Computed values

Crystal	Symmetry	Case	expt.	Method	Workfunction [eV]
CuGaI4	C2/m	sheet, 1 layer	-	DFT (LDA)	5.09
rock-salt ZrN	Fm-3m	(001) surface, 13.8 Å film	ZrN (Fm-3m): work function = 3.9 eV	DFT-PBEsol	2.45
CuZr2	I4/mmm	(001) surface, 16.6 Å film	-	DFT-r2SCAN	3.79
intermetallic Au2Al	-	(001) film, ≈9 Å thick, Au → Hg substitution at the outermost Au sites	-	DFT-PBEsol	4.62
Si3C2Sn	No. 156	(11-20) face, d_slab = 5.3 Å	-	DFT-r2SCAN	4.81
TaN	-	(11-20) film, about 9 Å thick	-	DFT-PBEsol	4.49
beta-Sn	-	(110) face, d_slab = 6.2 Å	Sn (β, I41/amd): work function = 4.5 eV (outgassed surface, photoelectric threshold)	DFT-PBEsol	4.16
intermetallic FeCoNi	No. 107	(100) face, d_slab = 3.7 Å	-	DFT-r2SCAN	4.12